a-InGaZnO4 obtained at a quenching rate of 270 K ps⁻¹, Zn atom (bonded to 4 O; 3.32 Å from the defect) at an O vacancy holding two H (charge +2; as one H on metal and a hydroxyl; the missing O was bonded to 1 In, 1 Ga and 2 Zn; nearest metals Ga at 1.8 Å, Zn at 2.1 Å, In at 2.3 Å, Zn at 2.5 Å and Zn at 3.3 Å) by r2SCAN (remark: not checked against measurements; a learned potential made the glass; without the cell's charged background, about 0.2 eV higher per unit of positive charge; with the core hole its sign may differ) => ΔEB(Zn 1s, initial state) with respect to the pristine-film Zn average -0.04 eV, initial-state zinc 1s core-electron binding energy minus that of the same atom without the defect 0.17 eV
amorphous In-Zn mixed oxide with a molar In-to-Zn ratio of 5:1, Zn atom (neighbours O at 1.94, 1.98 and 2.05 Å; H at 1.73 Å; nearest metal Zn at 3.07 Å; 1.73 Å from the defect) at an O vacancy holding two H (charge +2; as one H on metal and a hydroxyl; the missing O was bonded to 4 In and 1 Zn; nearest metals Zn at 2.0 Å, In at 2.3 Å, In at 2.6 Å, In at 2.7 Å and In at 2.8 Å) by r2SCAN (remark: not checked against measurements; a learned potential made the glass; without the cell's charged background, about 0.2 eV higher per unit of positive charge; with the core hole its sign may differ) => ΔEB(Zn 1s, initial state) with respect to the pristine-film Zn average 0.83 eV, initial-state zinc 1s core-electron binding energy minus that of the same atom without the defect 0.90 eV
a-In–Ga–Zn–O with cation ratio In:Ga:Zn = 2:1:2, Zn atom (bonded to 4 O; 3.57 Å from the defect) at an O vacancy (charge +2; the missing O was bonded to 1 In and 2 Ga; nearest metals Ga at 2.6 Å, In at 2.7 Å, Ga at 2.8 Å, Zn at 3.3 Å and Ga at 3.3 Å) by r2SCAN (remark: not checked against measurements; a learned potential made the glass; without the cell's charged background, about 0.2 eV higher per unit of positive charge; with the core hole its sign may differ) => ΔEB(Zn 1s, initial state) with respect to the pristine-film Zn average 0.22 eV, initial-state zinc 1s core-electron binding energy minus that of the same atom without the defect 0.08 eV
a-In–Ga–Zn–O with cation ratio In:Ga:Zn = 2:1:1, Zn atom (bonded to 5 O; 3.41 Å from the defect) at interstitial H (charge -1; as H on metal; nearest metals Ga at 1.7 Å, Ga at 1.7 Å, Ga at 2.8 Å, Ga at 3.1 Å and Zn at 3.3 Å) by r2SCAN (remark: not checked against measurements; a learned potential made the glass; usually not the lowest form at this charge; without the cell's charged background, about 0.2 eV higher per unit of positive charge; with the core hole its sign may differ) => ΔEB(Zn 1s, initial state) with respect to the pristine-film Zn average 0.45 eV, initial-state zinc 1s core-electron binding energy minus that of the same atom without the defect 0.16 eV
a-In–Ga–Zn–O with cation ratio In:Ga:Zn = 5:1:6, Zn atom (bonded to 4 O; 3.90 Å from the defect) at interstitial H (charge -1; as H on metal; nearest metals Zn at 1.7 Å, In at 2.0 Å, In at 2.8 Å, In at 3.0 Å and Zn at 3.1 Å) by r2SCAN (remark: not checked against measurements; a learned potential made the glass; usually not the lowest form at this charge; without the cell's charged background, about 0.2 eV higher per unit of positive charge; with the core hole its sign may differ) => ΔEB(Zn 1s, initial state) with respect to the pristine-film Zn average -0.21 eV, initial-state zinc 1s core-electron binding energy minus that of the same atom without the defect -0.04 eV
a-In–Ga–Zn–O with cation ratio In:Ga:Zn = 4:2:3, Zn atom (bonded to 3 O; to 5 O without the defect; 1.96 Å from the defect) at an O vacancy (charge 0; the missing O was bonded to 1 In, 1 Ga and 2 Zn; nearest metals Ga at 1.7 Å, Zn at 1.9 Å, Zn at 2.0 Å, In at 2.9 Å and Ga at 3.2 Å) by r2SCAN (remark: not checked against measurements; a learned potential made the glass; with the core hole its sign may differ) => ΔEB(Zn 1s, initial state) with respect to the pristine-film Zn average 0.85 eV, initial-state zinc 1s core-electron binding energy minus that of the same atom without the defect 0.57 eV
a-In–Ga–Zn–O with cation ratio In:Ga:Zn = 1:3:2, Zn atom (bonded to 5 O and 1 H; to 6 O without the defect; 1.87 Å from the defect) at an O vacancy holding one H (charge -1; as H on metal; the missing O was bonded to 1 Ga and 3 Zn; nearest metals Ga at 1.6 Å, Zn at 1.6 Å, Ga at 2.0 Å, Ga at 3.2 Å and Ga at 3.3 Å) by r2SCAN (remark: not checked against measurements; a learned potential made the glass; it may ionize in a larger cell; metals trap two of the electrons, and in HSE06 such forms are almost never as stable as charge +1; without the cell's charged background, about 0.2 eV higher per unit of positive charge; with the core hole its sign may differ) => ΔEB(Zn 1s, initial state) with respect to the pristine-film Zn average 0.10 eV, initial-state zinc 1s core-electron binding energy minus that of the same atom without the defect 0.56 eV
a-In–Ga–Zn–O with cation ratio In:Ga:Zn = 1:1:2, Zn atom (bonded to 4 O and 1 H; to 4 O without the defect; 1.87 Å from the defect) at an O vacancy holding one H (charge -1; as H on metal; the missing O was bonded to 1 Ga and 2 Zn; nearest metals Zn at 1.6 Å, Zn at 1.9 Å, Ga at 2.0 Å, Zn at 2.9 Å and Ga at 3.3 Å) by r2SCAN (remark: not checked against measurements; a learned potential made the glass; it may ionize in a larger cell; metals trap two of the electrons, and in HSE06 such forms are almost never as stable as charge +1; without the cell's charged background, about 0.2 eV higher per unit of positive charge; with the core hole its sign may differ) => ΔEB(Zn 1s, initial state) with respect to the pristine-film Zn average -0.04 eV, initial-state zinc 1s core-electron binding energy minus that of the same atom without the defect 0.19 eV
amorphous In-Zn oxide (In:Zn = 1:5), Zn atom (bonded to 4 O; 3.83 Å from the defect) at an O vacancy (charge 0; the missing O was bonded to 4 Zn; nearest metals Zn at 1.4 Å, Zn at 1.7 Å, Zn at 2.1 Å, Zn at 2.5 Å and Zn at 3.6 Å) by r2SCAN (remark: not checked against measurements; a learned potential made the glass; with the core hole its sign may differ) => ΔEB(Zn 1s, initial state) with respect to the pristine-film Zn average 1.09 eV, initial-state zinc 1s core-electron binding energy minus that of the same atom without the defect 0.14 eV
a-In–Ga–Zn–O with cation ratio In:Ga:Zn = 1:1:4, Zn atom (bonded to 4 O; to 3 O without the defect; 3.87 Å from the defect) at an O vacancy holding one H (charge -1; as H on metal; the missing O was bonded to 1 In, 1 Ga and 2 Zn; nearest metals Zn at 1.6 Å, In at 1.6 Å, Zn at 2.1 Å, Zn at 2.4 Å and Ga at 2.9 Å) by r2SCAN (remark: not checked against measurements; a learned potential made the glass; it may ionize in a larger cell; metals trap two of the electrons, and in HSE06 such forms are almost never as stable as charge +1; without the cell's charged background, about 0.2 eV higher per unit of positive charge; with the core hole its sign may differ) => ΔEB(Zn 1s, initial state) with respect to the pristine-film Zn average 0.31 eV, initial-state zinc 1s core-electron binding energy minus that of the same atom without the defect -0.39 eV
amorphous In-Zn oxide (In:Zn = 1:3), Zn atom (bonded to 4 O; 3.64 Å from the defect) at an O vacancy holding one H (charge +1; as H on metal; the missing O was bonded to 1 In and 3 Zn; nearest metals Zn at 1.9 Å, Zn at 2.0 Å, In at 2.3 Å, Zn at 2.4 Å and Zn at 3.1 Å) by r2SCAN (remark: not checked against measurements; a learned potential made the glass; without the cell's charged background, about 0.2 eV higher per unit of positive charge; with the core hole its sign may differ) => ΔEB(Zn 1s, initial state) with respect to the pristine-film Zn average -0.14 eV, initial-state zinc 1s core-electron binding energy minus that of the same atom without the defect -0.02 eV
amorphous In-Zn mixed oxide with a molar In-to-Zn ratio of 1:2, Zn atom (bonded to 4 O; 3.07 Å from the defect) at interstitial H (charge +1; as a hydroxyl; nearest metals Zn at 2.5 Å, Zn at 2.5 Å, In at 2.7 Å, In at 2.9 Å and Zn at 3.1 Å) by r2SCAN (remark: not checked against measurements; a learned potential made the glass; includes a lasting rearrangement of the glass; without the cell's charged background, about 0.2 eV higher per unit of positive charge; with the core hole its sign may differ) => ΔEB(Zn 1s, initial state) with respect to the pristine-film Zn average 0.38 eV, initial-state zinc 1s core-electron binding energy minus that of the same atom without the defect 0.20 eV